Task: estimate the r²SCAN result for cubic B2H8Pb in Pa-3.
Answer: formation energy -0.01 eV/atom

Q: What does r²SCAN give for tetragonal C2K2O6Zn in P-4?
A: The formation energy is -1.67 eV/atom.

Task: estimate the r2SCAN+rVV10 result for tetragonal KMg2BiTe (potassium magnesium bismuth telluride) in I4mm.
Answer: formation energy -0.79 eV/atom

Q: What does r2SCAN+rVV10 give for monoclinic FOSW in C2?
A: The formation energy is -1.92 eV/atom.